Calculated properties

Task: estimate the HSE06 hybrid DFT result for CsRbKAt$_{3}$ (C2/m, No. 12).
Answer: energy of mixing from CsK2At3 and CsRb2At3 in the P-3m1 structure 1.778 meV/atom